Simulation summary

[r2SCAN, from the Fermi surface] SnNb₅Se₈ (C2/m): average Drude plasma frequency = 1.75 eV
[r2SCAN+rVV10, from the Fermi surface] Sr₃Hg₁₁Te₂ (R3̄m): average Drude plasma frequency = 4.10 eV
[r2SCAN, from the Fermi surface] Ta4NiGa (P4/mcc): average Drude plasma frequency = 2.46 eV
[r2SCAN, from the Fermi surface] CrB-type TiB: average Drude plasma frequency = 4.73 eV
[r2SCAN, from the Fermi surface] K₆Au₃S₂ (Immm): average Drude plasma frequency = 2.75 eV
[r2SCAN, from the Fermi surface] BaCu₂Al (R3̄m): average Drude plasma frequency = 5.15 eV
[r2SCAN, from the Fermi surface] Ti2CoGa8 (P4/mmm): average Drude plasma frequency = 4.53 eV
[r2SCAN, from the Fermi surface] Nb₅Si₃ (I4/mcm): average Drude plasma frequency = 3.64 eV
[r2SCAN+rVV10, from the Fermi surface] LaCoC (P4₂/mmc): average Drude plasma frequency = 1.60 eV
[r2SCAN, from the Fermi surface] KHfSe₂ (P6₃/mmc): average Drude plasma frequency = 3.71 eV
[r2SCAN+rVV10, from the Fermi surface] ThBeGe (P6₃/mmc): average Drude plasma frequency = 3.10 eV
[r2SCAN+rVV10, from the Fermi surface] CsAu₂Zn (R3̄m): average Drude plasma frequency = 4.63 eV
[r2SCAN+rVV10, from the Fermi surface] NaAl₅Ge (P4/nmm): average Drude plasma frequency = 6.37 eV
[r2SCAN, from the Fermi surface] NaAl₂Ge (I4/mmm): average Drude plasma frequency = 4.34 eV
[PBEsol, from the Fermi surface] La₂Ru₂I (P6₃/mmc): average Drude plasma frequency = 2.25 eV
[r2SCAN, from the Fermi surface] NaPd3O4 (Pm-3n): average Drude plasma frequency = 2.96 eV
[r2SCAN, from the Fermi surface] NbNi₂Ir (Pmmn): average Drude plasma frequency = 2.29 eV
[r2SCAN, from the Fermi surface] Y₄Pt₃Si (Pmn2₁): average Drude plasma frequency = 1.47 eV
[r2SCAN+rVV10, from the Fermi surface] Ta₇B₄C₄ (Immm): average Drude plasma frequency = 3.98 eV
[r2SCAN+rVV10, from the Fermi surface] LuMgPb (I4/mmm): average Drude plasma frequency = 3.14 eV
[r2SCAN+rVV10, from the Fermi surface] AgBi₆S₉ (C2/m): average Drude plasma frequency = 2.35 eV
[PBEsol, from the Fermi surface] LaCdGa (P6₃mc): average Drude plasma frequency = 1.36 eV
[r2SCAN, from the Fermi surface] B2 ScRu: average Drude plasma frequency = 7.64 eV
[r2SCAN+rVV10, from the Fermi surface] NdB₄ (P4/mbm): average Drude plasma frequency = 2.99 eV
[r2SCAN+rVV10, from the Fermi surface] Mg₂Rh (I4/mmm): average Drude plasma frequency = 5.59 eV
[r2SCAN, from the Fermi surface] Y₅Ru₂ (C2/c): average Drude plasma frequency = 1.79 eV
[r2SCAN+rVV10, from the Fermi surface] YAg (Cmcm): average Drude plasma frequency = 3.60 eV
[r2SCAN, from the Fermi surface] InTaS2 (P63/mmc): average Drude plasma frequency = 3.99 eV
[r2SCAN+rVV10, from the Fermi surface] CsPdH₄ (P4/mmm): average Drude plasma frequency = 4.86 eV
[r2SCAN, from the Fermi surface] Th₃Pd₅ (P6̄2m): average Drude plasma frequency = 3.37 eV
[PBEsol, from the Fermi surface] Ti₂Ni₄P₃ (Amm2): average Drude plasma frequency = 2.46 eV
[r2SCAN, from the Fermi surface] TiPtCu (I4mm): average Drude plasma frequency = 3.78 eV